Calculated properties

| Crystal | Symmetry | Case | Method | Result |
|---|---|---|---|---|
| rhombohedral Ni10Si3O16 | R-3m | double counting: following, kelvin: 600 | PBEsol+DMFT at 600 K, paramagnetic | DMFT band gap in the paramagnetic phase 5.2 eV; largest dynamically screened local magnetic moment along a single axis in the paramagnetic phase (DMFT) 1.9 Bohr magnetons; max. local √⟨m_z²⟩ (DMFT) 1.92 Bohr magnetons |
| rhombohedral MnTcO3 | R-3 | double counting: following, kelvin: 600 | PBEsol+DMFT at 600 K, paramagnetic | DMFT band gap in the paramagnetic phase 1.8 eV; largest dynamically screened local magnetic moment along a single axis in the paramagnetic phase (DMFT) 4.8 Bohr magnetons; max. local √⟨m_z²⟩ (DMFT) 4.83 Bohr magnetons |
| monoclinic Na3MgMnO5 | Cm | double counting: following, kelvin: 600 | PBEsol+DMFT at 600 K, paramagnetic | DMFT band gap in the paramagnetic phase 0.0 eV; largest dynamically screened local magnetic moment along a single axis in the paramagnetic phase (DMFT) 2.2 Bohr magnetons; max. local √⟨m_z²⟩ (DMFT) 2.64 Bohr magnetons |
| tetragonal Sr5Mn5O13 | P4/m | double counting: following, kelvin: 600 | PBEsol+DMFT at 600 K, paramagnetic | DMFT band gap in the paramagnetic phase 1.3 eV; largest dynamically screened local magnetic moment along a single axis in the paramagnetic phase (DMFT) 3.8 Bohr magnetons; max. local √⟨m_z²⟩ (DMFT) 3.95 Bohr magnetons |
| monoclinic Li2CoO3 | C2/m | double counting: following, kelvin: 600 | PBEsol+DMFT at 600 K, paramagnetic | DMFT band gap in the paramagnetic phase 0.0 eV; largest dynamically screened local magnetic moment along a single axis in the paramagnetic phase (DMFT) 1.0 Bohr magnetons; max. local √⟨m_z²⟩ (DMFT) 1.55 Bohr magnetons |
| MnTiBr5 | C2/m | double counting: following, kelvin: 600 | PBEsol+DMFT at 600 K, paramagnetic | DMFT band gap in the paramagnetic phase 0.5 eV; largest dynamically screened local magnetic moment along a single axis in the paramagnetic phase (DMFT) 4.8 Bohr magnetons |
| orthorhombic LiCrO2 (lithium chromium oxide) | Cmc21 | double counting: following, kelvin: 600 | PBEsol+DMFT at 600 K, paramagnetic | DMFT band gap in the paramagnetic phase 2.7 eV; largest dynamically screened local magnetic moment along a single axis in the paramagnetic phase (DMFT) 2.9 Bohr magnetons; max. local √⟨m_z²⟩ (DMFT) 3.04 Bohr magnetons |
| Cs2MnCl5 | Pnma | double counting: following, kelvin: 600 | PBEsol+DMFT at 600 K, paramagnetic | DMFT band gap in the paramagnetic phase 0.8 eV; largest dynamically screened local magnetic moment along a single axis in the paramagnetic phase (DMFT) 4.1 Bohr magnetons; max. local √⟨m_z²⟩ (DMFT) 4.17 Bohr magnetons |